With HSE06 on r²SCAN geometries, we obtain for an O atom (bonded to 1 In and 2 Ga at 1.84 to 2.06 Å) in amorphous InGaZnO₄ quenched at 270 K/ps (quenched sample no. 2, free of defects) (remark: such values missed their lab check; a learned potential made the glass) a ¹⁷O quadrupole coupling C_Q (eQV_zz/h) of 5.79 MHz.
Calculations on an O atom (bonded to 2 In and 1 Ga; to 3 In and 1 Ga without the defect; 1.72 Å from the defect) at interstitial H (charge +1; as a hydroxyl; nearest metals In at 2.4 Å, In at 2.8 Å, In at 2.8 Å, In at 2.9 Å and Ga at 3.0 Å) in amorphous indium gallium zinc oxide with an atomic ratio of In:Ga:Zn = 4:1:1 with HSE06 on r²SCAN geometries (remark: such values missed their lab check; a learned potential made the glass) yield a ¹⁷O quadrupole coupling C_Q (eQV_zz/h) of -3.41 MHz.
With HSE06 on r²SCAN geometries, we obtain for an O atom (bonded to 3 Ga; 3.94 Å from the defect) at interstitial H (charge +1; as a hydroxyl; nearest metals Ga at 2.3 Å, Ga at 2.4 Å, Ga at 2.5 Å, In at 3.1 Å and In at 3.2 Å) in amorphous In-Ga-O with In:Ga = 1:5 (remark: such values missed their lab check; a learned potential made the glass) a ¹⁷O quadrupole coupling C_Q (eQV_zz/h) of 5.12 MHz.
With r2SCAN meta-GGA, we obtain for an O atom (bonded to 4 Zn; 3.64 Å from the defect) at an O vacancy holding one H (charge +1; as H on metal; the missing O was bonded to 1 Ga and 2 Zn; nearest metals Zn at 1.9 Å, Ga at 1.9 Å, Zn at 2.3 Å, Zn at 3.5 Å and In at 3.6 Å) in amorphous In-Ga-Zn oxide (In:Ga:Zn = 1:1:4) (remark: such values missed their lab check; a learned potential made the glass; the sign means little, as η is near 1) a ¹⁷O quadrupole coupling C_Q (eQV_zz/h) of 2.18 MHz and an electric-field-gradient (EFG) asymmetry η of 0.95.
With LAK on r²SCAN geometries, we obtain for an O atom (bonded to 1 In and 2 Zn; 3.91 Å from the defect) at an O vacancy (charge +2; the missing O was bonded to 2 In and 2 Zn; nearest metals Zn at 2.3 Å, In at 2.5 Å, Zn at 2.6 Å, In at 3.1 Å and In at 3.3 Å) in amorphous indium gallium zinc oxide with an atomic ratio of In:Ga:Zn = 4:2:3 (remark: such values missed their lab check; a learned potential made the glass) a ¹⁷O quadrupole coupling C_Q (eQV_zz/h) of 4.44 MHz.
With LAK on r²SCAN geometries, we obtain for an O atom (bonded to 3 In and 1 Zn; 2.82 Å from the defect) at an O vacancy (charge +2; the missing O was bonded to 2 In and 2 Zn; nearest metals Zn at 2.1 Å, In at 2.3 Å, In at 2.5 Å, Zn at 3.0 Å and Zn at 3.1 Å) in amorphous In-Zn-O with In:Zn = 1:1 (remark: such values missed their lab check; a learned potential made the glass) a ¹⁷O quadrupole coupling C_Q (eQV_zz/h) of 2.23 MHz.
With HSE06 on r²SCAN geometries, we obtain for an O atom (bonded to 4 In at 2.15 to 2.34 Å) in amorphous form of In₂O₃ (quenched sample no. 2, free of defects) (remark: such values missed their lab check; a learned potential made the glass) a ¹⁷O quadrupole coupling C_Q (eQV_zz/h) of 2.85 MHz.
Calculations on an O atom (bonded to 2 In, 1 Ga and 1 Zn; to 1 In, 1 Ga and 1 Zn without the defect; 2.69 Å from the defect) at an O vacancy holding two H (charge 0; as two H on metals; the missing O was bonded to 1 In, 1 Ga and 2 Zn; nearest metals Zn at 2.0 Å, Zn at 2.0 Å, Ga at 2.5 Å, In at 2.8 Å and Zn at 3.1 Å) in amorphous indium gallium zinc oxide with an atomic ratio of In:Ga:Zn = 2:1:2 with r2SCAN meta-GGA (remark: such values missed their lab check; a learned potential made the glass; includes a lasting rearrangement of the glass) yield a ¹⁷O quadrupole coupling C_Q (eQV_zz/h) of -3.59 MHz and an electric-field-gradient (EFG) asymmetry η of 0.52.
Calculations on an O atom (bonded to 3 In and 1 Zn at 2.10 to 2.27 Å) in amorphous indium gallium zinc oxide with an atomic ratio of In:Ga:Zn = 3:1:1 (quenched sample no. 3, free of defects) with LAK on r²SCAN geometries (remark: such values missed their lab check; a learned potential made the glass) yield a ¹⁷O quadrupole coupling C_Q (eQV_zz/h) of -2.36 MHz.
Calculations on an O atom (neighbours Zn at 1.97 Å (which has 4 O), Zn at 1.98 Å (5 O), Zn at 2.07 Å (4 O), In at 2.16 Å (5 O); 2.86 Å from the defect) at an O vacancy (charge +2; the missing O was bonded to 2 In and 2 Zn; nearest metals In at 1.8 Å, Zn at 2.2 Å, Zn at 2.5 Å, In at 2.9 Å and Zn at 3.2 Å) in amorphous In-Zn-O with In:Zn = 1:5 with r2SCAN meta-GGA (remark: such values missed their lab check; a learned potential made the glass) yield a ¹⁷O quadrupole coupling C_Q (eQV_zz/h) of -3.49 MHz and an electric-field-gradient (EFG) asymmetry η of 0.33.
With LAK on r²SCAN geometries, we obtain for an O atom (bonded to 1 In, 1 Ga and 1 Zn; 2.79 Å from the defect) at interstitial H (charge -1; as a hydroxyl; nearest metals Ga at 2.4 Å, In at 2.6 Å, In at 2.6 Å, In at 2.6 Å and In at 2.9 Å) in amorphous indium gallium zinc oxide with an atomic ratio of In:Ga:Zn = 2:2:1 (remark: such values missed their lab check; a learned potential made the glass; it may ionize in a larger cell; metals trap two of the electrons, and in HSE06 such forms are almost never as stable as charge +1) a ¹⁷O quadrupole coupling C_Q (eQV_zz/h) of 5.23 MHz.
With LAK on r²SCAN geometries, we obtain for an O atom (bonded to 3 Ga at 1.86 to 1.93 Å) in amorphous indium gallium zinc oxide with an atomic ratio of In:Ga:Zn = 3:1:2 (quenched sample no. 3, free of defects) (remark: such values missed their lab check; a learned potential made the glass) a ¹⁷O quadrupole coupling C_Q (eQV_zz/h) of 5.73 MHz.
With r2SCAN meta-GGA, we obtain for an O atom (bonded to 4 Zn; to 3 Zn without the defect; 3.12 Å from the defect) at interstitial H (charge +1; as a hydroxyl; nearest metals Zn at 2.3 Å, In at 2.5 Å, Zn at 2.7 Å, Zn at 2.7 Å and Zn at 2.8 Å) in amorphous In-Zn-O with In:Zn = 1:3 (remark: such values missed their lab check; a learned potential made the glass; includes a lasting rearrangement of the glass) a ¹⁷O quadrupole coupling C_Q (eQV_zz/h) of -1.90 MHz and an electric-field-gradient (EFG) asymmetry η of 0.74.
Calculations on an O atom (bonded to 2 Ga and 2 Zn at 1.83 to 2.49 Å) in amorphous Ga-Zn oxide (Ga:Zn = 2:1) (defect-free, quenched sample 2) with r2SCAN meta-GGA (remark: such values missed their lab check; a learned potential made the glass) yield a ¹⁷O quadrupole coupling C_Q (eQV_zz/h) of -3.94 MHz and an electric-field-gradient (EFG) asymmetry η of 0.89.
Calculations on an O atom (bonded to 4 In at 2.15 to 2.45 Å) in amorphous In-Ga-Zn oxide (In:Ga:Zn = 2:1:1) (defect-free, quenched sample 4) with HSE06 on r²SCAN geometries (remark: such values missed their lab check; a learned potential made the glass) yield a ¹⁷O quadrupole coupling C_Q (eQV_zz/h) of 2.91 MHz.
With r2SCAN meta-GGA, we obtain for an O atom (bonded to 1 In, 1 Ga and 2 Zn; 3.51 Å from the defect) at interstitial H (charge -1; as H on metal; nearest metals Ga at 1.6 Å, Ga at 2.4 Å, Zn at 2.4 Å, Zn at 2.9 Å and In at 3.2 Å) in amorphous indium gallium zinc oxide with an atomic ratio of In:Ga:Zn = 5:1:6 (remark: such values missed their lab check; a learned potential made the glass; usually not the lowest form at this charge) a ¹⁷O quadrupole coupling C_Q (eQV_zz/h) of 1.61 MHz and an electric-field-gradient (EFG) asymmetry η of 0.66.
Calculations on an O atom (bonded to 1 In, 1 Ga and 1 Zn; to 1 In, 1 Ga and 2 Zn without the defect; 2.74 Å from the defect) at interstitial H (charge -1; as a hydroxyl; nearest metals Ga at 2.3 Å, Zn at 2.4 Å, Zn at 2.7 Å, Zn at 2.8 Å and In at 3.0 Å) in amorphous In-Ga-Zn oxide (In:Ga:Zn = 1:3:6) with LAK on r²SCAN geometries (remark: such values missed their lab check; a learned potential made the glass; metals trap two of the electrons, and in HSE06 such forms are almost never as stable as charge +1; the sign means little, as η is near 1) yield a ¹⁷O quadrupole coupling C_Q (eQV_zz/h) of 3.14 MHz.
Calculations on an O atom (bonded to 1 In, 1 Ga and 2 Zn; 3.14 Å from the defect) at interstitial H (charge -1; as H on metal; nearest metals Zn at 1.6 Å, Ga at 2.6 Å, Ga at 2.7 Å, Ga at 3.1 Å and Ga at 3.1 Å) in amorphous indium gallium zinc oxide with an atomic ratio of In:Ga:Zn = 2:3:1 with LAK on r²SCAN geometries (remark: such values missed their lab check; a learned potential made the glass; usually not the lowest form at this charge) yield a ¹⁷O quadrupole coupling C_Q (eQV_zz/h) of 2.61 MHz.
Calculations on an O atom (bonded to 2 In and 1 Ga; 3.91 Å from the defect) at interstitial H (charge -1; as a hydroxyl; nearest metals In at 2.6 Å, In at 2.7 Å, In at 2.9 Å, In at 2.9 Å and Ga at 3.2 Å) in amorphous indium gallium zinc oxide with an atomic ratio of In:Ga:Zn = 3:2:1 with r2SCAN meta-GGA (remark: such values missed their lab check; a learned potential made the glass; it may ionize in a larger cell; metals trap two of the electrons, and in HSE06 such forms are almost never as stable as charge +1) yield a ¹⁷O quadrupole coupling C_Q (eQV_zz/h) of 4.97 MHz and an electric-field-gradient (EFG) asymmetry η of 0.73.
With HSE06 on r²SCAN geometries, we obtain for an O atom (bonded to 1 Ga and 2 Zn; 3.10 Å from the defect) at an O vacancy holding one H (charge +1; as H on metal; the missing O was bonded to 2 Ga and 1 Zn; nearest metals Ga at 1.8 Å, Zn at 1.9 Å, Zn at 2.5 Å, Ga at 3.2 Å and Zn at 3.6 Å) in amorphous Ga-Zn-O with Ga:Zn = 1:2 (remark: such values missed their lab check; a learned potential made the glass; includes a lasting rearrangement of the glass) a ¹⁷O quadrupole coupling C_Q (eQV_zz/h) of 5.70 MHz.
Calculations on an O atom (bonded to 2 In and 1 Ga at 1.86 to 2.15 Å) in amorphous In-Ga oxide (In:Ga = 1:2) (defect-free, quenched sample 2) with HSE06 on r²SCAN geometries (remark: such values missed their lab check; a learned potential made the glass) yield a ¹⁷O quadrupole coupling C_Q (eQV_zz/h) of 4.43 MHz.
With HSE06 on r²SCAN geometries, we obtain for an O atom (bonded to 1 In and 2 Zn; 3.81 Å from the defect) at an O vacancy holding one H (charge +1; as H on metal; the missing O was bonded to 2 Ga and 1 Zn; nearest metals Ga at 1.9 Å, Zn at 1.9 Å, Ga at 2.4 Å, Ga at 3.7 Å and Zn at 3.9 Å) in amorphous indium gallium zinc oxide with an atomic ratio of In:Ga:Zn = 1:3:2 (remark: such values missed their lab check; a learned potential made the glass) a ¹⁷O quadrupole coupling C_Q (eQV_zz/h) of 4.47 MHz.
With LAK on r²SCAN geometries, we obtain for an O atom (bonded to 3 Ga at 1.86 to 1.95 Å) (the highest in coupling of 3 such) in amorphous form of Ga₂O₃ (quenched sample no. 1, free of defects) (remark: such values missed their lab check; a learned potential made the glass) a ¹⁷O quadrupole coupling C_Q (eQV_zz/h) of 5.91 MHz.
With HSE06 on r²SCAN geometries, we obtain for an O atom (bonded to 4 Zn at 1.96 to 2.09 Å) in amorphous Ga-Zn-O with Ga:Zn = 1:1 (quenched sample no. 2, free of defects) (remark: such values missed their lab check; a learned potential made the glass) a ¹⁷O quadrupole coupling C_Q (eQV_zz/h) of 0.94 MHz.